compound; space group; case; method; volume per atom [Å³/atom]
In2Ga2NAs3; R3m; -; PET-OMat-S (machine-learned potential); 23.6
NaCaLuH6; P-6; at 5 GPa; r2SCAN+rVV10; 9.8
Al₄GaInSb₆; P3m1, trigonal; -; r2SCAN meta-GGA; 30.3
GaSc₂N₃; Immm, orthorhombic; +1.2% biaxial strain in the (001) plane; r2SCAN meta-GGA; 11.1
Sc₃N; P6₃/mcm, hexagonal; -; DFT (PBEsol); 18.5
IrAsTe; P213; -; vdW-DF2; 22.6
Cd3Zn2S4Te; R3m; -; r2SCAN meta-GGA; 24.8
ScInAl2N4; R3m; -; PET-OMat-S (machine-learned potential); 10.3